Task: estimate the r2SCAN+rVV10 result for the lanthanum selenide La<sub>2</sub>Se<sub>3</sub> (Pnma).
Answer: net magnetic moment μ 0.0 μB/atom

Q: What does DFT (r2SCAN) give for RbZn<sub>13</sub> intermetallic (Fm-3c)?
A: The net magnetic moment μ is 0.0 μB/atom.

Task: estimate the DFT (r2SCAN) result for Ni<sub>6</sub>ZnAl intermetallic (Fm-3m).
Answer: net magnetic moment μ 0.3 μB/atom

Task: estimate the r2SCAN+rVV10 result for CuInZr2S6 (P21/m).
Answer: net magnetic moment μ 0.0 μB/atom